Q: What does vdW-DF-cx give for Fe$_2$Ga$_2$O$_5$ (P$\bar{3}$m1) (spin-polarized, FM)?
A: The net magnetization is 0.91 μB/atom.

Task: estimate the GGA-PBEsol result for BiVF6 (R-3) (on the lattice of BiCrF6).
Answer: net magnetization 0.25 μB/atom

Q: What does r2SCAN+SOC give for NiAs-type CrS (P6$_3$/mmc) (lattice fixed to that of NbS)?
A: The net magnetization is 1.94 μB/atom.

Q: What does r2SCAN meta-GGA give for Ca$_2$V$_3$O$_8$ (C2/m) (under biaxial strain of +0.75% in the (001) plane)?
A: The net magnetization is 0.23 μB/atom.

Task: estimate the r2SCAN meta-GGA result for ferberite (FeWO$_4$) (P2/c) (+2.25% biaxial (001) strain at constant perpendicular cell length).
Answer: net magnetization 0.67 μB/atom

Q: What does MGGAC give for spinel MgV2O4 (Fd-3m) (remark: not the ground state)?
A: The net magnetization is 0.57 μB/atom.

Task: estimate the r2SCAN meta-GGA result for Sc3CoCu2 (P4/mmm).
Answer: net magnetization 0.06 μB/atom

Task: estimate the r2SCAN meta-GGA result for Rb$_2$NaFeBr$_6$ (Immm) (up-up-down spin configuration).
Answer: net magnetization 0.17 μB/atom